formula & space group & case & method & remark & result \\
\hline
Ruddlesden-Popper Sr2TiO4 & I4/mmm & N on O's site, site 4c at 0 0.5 0 & r2SCAN with HSE06 band edges & further charges may be stable & transition level above valence band (+3/+2) 1.14 eV; transition level below conduction band (+3/+2) 2.38 eV; transition level above valence band (+2/0) 1.42 eV; transition level below conduction band (+2/0) 2.10 eV; transition level above valence band (0/-1) 1.64 eV; transition level below conduction band (0/-1) 1.88 eV \\
Ti$_{5}$Ga$_{4}$ & P6$_{3}$/mcm & (0001) face, outermost layer 2 Ti (out of Ti$_{2}$Ga), subsurface Ti$_{3}$Ga$_{3}$ & r2SCAN meta-GGA & - & work function 3.30 eV \\
ordered CdSn$_{0.5}$Si$_{0.5}$As$_{2}$ & I-4 & cobalt at the tin position & r2SCAN+rVV10 with HSE06 band edges & - & transition level above valence band (+1/0) 0.09 eV; transition level below conduction band (+1/0) 0.82 eV; transition level above valence band (0/-1) 0.35 eV; transition level below conduction band (0/-1) 0.56 eV; transition level above valence band (-1/-2) 0.68 eV; transition level below conduction band (-1/-2) 0.23 eV \\
C-type Y$_{2}$O$_{3}$ & - & germanium-silicon pair (Ge$_{Y}$–Si$_{Y}$) & HSE06 hybrid DFT & the host may rearrange around Ge_Y–Si_Y(+4) & binding energy (positive if they attract) (Fermi level at the host's own trapped hole's level) 0.51 eV \\
Tb(NO3)3 & P21/c & - & r2SCAN+rVV10 & 4f levels left out & computed layer band gap 3.91 eV \\
LaSi$_{3}$N$_{5}$ & P2$_{1}$2$_{1}$2$_{1}$ & (010) face, outermost layer La, subsurface N, Si and N, from the bulk band edges & r2SCAN meta-GGA & - & electron affinity 0.09 eV \\
SrLu$_{2}$O$_{4}$ & Pnma & oxygen monovacancy, site 4c at 0.48 0.25 0.28, in the growth that favours it most & r2SCAN with HSE06 band edges & further charges may be stable & formation energy with Fermi level at valence band top (charge +2) -5.79 eV; formation energy with Fermi level at valence band top (charge +1) -2.96 eV; formation energy with Fermi level at valence band top (charge 0) 1.03 eV \\
Co5Ir & C2/m & (20-1) surface, ending in Co2Ir over Co and, on the other side, ending in Co over Co and Co & r2SCAN meta-GGA & - & mean surface energy 2.38 J/m²; mean tensile surface stress averaged over directions 2.4 N/m \\
chalcopyrite CdSiAs2 & I-42d & C on As's site & r2SCAN with HSE06 band edges & - & transition level above valence band (0/-1) 0.02 eV; transition level below conduction band (0/-1) 1.41 eV \\
RbEr$_{2}$Cu$_{3}$S$_{5}$ & Cmcm & (010) face, outermost layer RbS$_{2}$, subsurface 2 Cu & r2SCAN meta-GGA & - & outer atoms move out from slab middle (Rb) -0.17 Å; outer atoms move out from slab middle (S) -0.06 Å \\
GdTa$_{3}$O$_{9}$ & C2/m & neutral oxygen monovacancy, site 8j at 0.09 0.21 0.57, O-rich & r2SCAN meta-GGA & - & unrelaxed formation energy 5.76 eV; change of net moment 0.0 μB \\
tetragonal SrSnO$_{3}$ & - & tin interstitial & r2SCAN with HSE06 band edges & further charges may be stable & zero phonon line (hole capture at charge +2) 1.80 eV; relaxation energy (hole capture at charge +2) 1.03 eV; mean phonon energy (hole capture at charge +2) 49 meV; lower bound on the Huang Rhys factor (hole capture at charge +2) 21.2; classical barrier to nonradiative capture (hole capture at charge +2) 0.15 eV; emission peak if radiative (hole capture at charge +2) 0.77 eV \\
CuMnTe$_{4}$ & P2/m & (001) face, outermost layer a half layer of Cu, subsurface Te & r2SCAN+rVV10 & - & surface energy 0.48 J/m² \\
CaMg$_{2}$N$_{2}$ & P-3m1 & calcium on the magnesium site & r2SCAN with HSE06 band edges & - & unpaired electrons (charge +1) 1; unpaired electrons (charge 0) 0.00 \\
Ba$_{2}$MoO$_{5}$ & Pna2$_{1}$ & neutral oxygen monovacancy, site 4a at 0.01 0.0 0.72, O-rich & r2SCAN meta-GGA & - & defect formation energy 4.23 eV \\
Cu$_{2}$MgSiSe$_{2}$S$_{2}$ & Fmm2 & - & r2SCAN with HSE06 band edges & - & p type limit above valence band 0.03 eV; n type limit below conduction band 1.35 eV \\
Al2(CN2)3 & R-3c & O on N's site, in equilibrium with the phases into which the crystal would decompose & r2SCAN with HSE06 band edges & further charges may be stable & formation energy with Fermi level in mid gap 1.95 eV \\
β-Ga$_{2}$O$_{3}$ & - & hydrogen hopping between interstitial positions, charge state +1 & CCSD(T) embedded in RPA+ & this method missed its lab check & migration barrier (along [0 1 0]) 0.38 eV \\
MgZrN$_{2}$ & R-3m & lithium at the magnesium position, in the growth that favours it most & r2SCAN with HSE06 band edges & - & formation energy with Fermi level in mid gap 1.20 eV \\
cristobalite-like GeSe2 & I-42d & Se vacancy & r2SCAN+rVV10 with HSE06 band edges & - & zero phonon line (hole capture at charge -1) 1.37 eV; relaxation energy (hole capture at charge -1) 0.35 eV; mean phonon energy (hole capture at charge -1) 17 meV; lower bound on the Huang Rhys factor (hole capture at charge -1) 20.4; classical barrier to nonradiative capture (hole capture at charge -1) 0.74 eV; emission peak if radiative (hole capture at charge -1) 1.02 eV \\
Li2CoSiO4 & Pna21 & (100) surface, ending in LiCoO2 over SiO & r2SCAN+U & - & outer atoms move out from slab middle (O) -0.04 Å; outer atoms move out from slab middle (Li) -0.14 Å; outer atoms move out from slab middle (Co) -0.26 Å \\
CdAl$_{4}$Sb$_{4}$S & R3m & sulfur on the antimony site, site 3a at 0 0 0.95 & HSE06 hybrid DFT & further charges may be stable & transition level above valence band (+1/0) 1.32 eV; transition level below conduction band (+1/0) 0.02 eV \\
CuGaTeS & I-42d & random alloy & r2SCAN+rVV10 & - & volume 22.4 Å³ per atom \\
diamond cubic Si & Fd-3m & Se on Si's site next to Zn on Si's site & HSE06 hybrid DFT & - & binding energy (positive if they attract) (Fermi level at the valence band's top) 1.61 eV; binding energy (positive if they attract) (Fermi level at mid-gap) 2.42 eV; binding energy (positive if they attract) (Fermi level at the conduction band's bottom) 1.66 eV; binding energy (positive if they attract) (between neutral defects) 3.01 eV \\
β-KBH$_{4}$ & - & hydrogen interstitial & r2SCAN with HSE06 band edges & - & zero phonon line (hole capture at charge -1) 4.43 eV; relaxation energy (hole capture at charge -1) 1.46 eV; emission peak if radiative (hole capture at charge -1) 2.97 eV; emission width at 300 K (hole capture at charge -1) 0.73 eV \\
ZrPtGe & Pnma & (100) face, outermost layer Zr, subsurface Pt & r2SCAN meta-GGA & - & tensile surface stress averaged over directions -1.8 N/m \\
CuIn3P2Te2 & P-4m2 & O on P's site, in the growth that favours it most & r2SCAN+rVV10 with HSE06 band edges & further charges may be stable & formation energy with Fermi level in mid gap 2.46 eV \\
C54 TiGe$_{2}$ & Fddd & dilute Al solute & r2SCAN meta-GGA & it replaces Ge & heat of solution at saturation 0.08 eV; change of volume 0.8 Å³ per solute atom \\
double perovskite Sr$_{2}$InNbO$_{6}$ & P2$_{1}$/c & nitrogen at the oxygen position, site 4e at 0.19 0.21 0.46 & r2SCAN with HSE06 band edges & further charges may be stable & zero phonon line (electron capture at charge 0) 3.35 eV; relaxation energy (electron capture at charge 0) 1.27 eV; mean phonon energy (electron capture at charge 0) 54 meV; lower bound on the Huang Rhys factor (electron capture at charge 0) 23.6; classical barrier to nonradiative capture (electron capture at charge 0) 0.85 eV; emission peak if radiative (electron capture at charge 0) 2.08 eV \\
ilmenite-type ZnSiO$_{3}$ & - & (11-23) face, outermost layer Zn, subsurface 2 O, from the bulk band edges & HSE06 hybrid DFT & - & electron affinity 1.77 eV \\
Cs$_{2}$Ac$_{2}$ZrSe$_{6}$ & C2/m & zirconium on the actinium site & r2SCAN+rVV10 with HSE06 band edges & further charges may be stable & unpaired electrons (charge +1) 0.00; unpaired electrons (charge 0) 1 \\
Pb2CrF7 & P21/c & (011) surface, ending in F over F, F, Cr, F, Pb and F & r2SCAN+U & - & surface energy 0.44 J/m² \\